DFT results

According to r2SCAN, Se on Si's site next to Sn on Si's site in diamond cubic Si (Fd-3m) (charge +2) (remark: such values missed their lab check; one k-point can split like atoms by about 0.3 eV; the frozen core may make Si's shifts 10 to 20% too large) has an initial-state Si 2p binding-energy shift from the perfect crystal (one atom 3.1 Å from the defect's centre) of 1.48 eV, an initial-state Si 2p binding-energy shift from the perfect crystal (mean over 3 atoms 3.2 Å from the defect's centre, the lower in value of 2 sorts there) of 0.56 eV, an initial-state Si 2p binding-energy shift from the perfect crystal (mean over 2 atoms 3.2 Å from the defect's centre, the higher in value of 2 sorts there) of 1.47 eV, an initial-state Si 2p binding-energy shift from the perfect crystal (mean over 5 atoms 4.1 Å from the defect's centre) of 0.65 eV, an initial-state Si 2p binding-energy shift from the perfect crystal (mean over 3 atoms 4.9 Å from the defect's centre, the lower in value of 2 sorts there) of 0.47 eV and an initial-state Si 2p binding-energy shift from the perfect crystal (mean over 3 atoms 4.9 Å from the defect's centre, the higher in value of 2 sorts there) of 0.59 eV.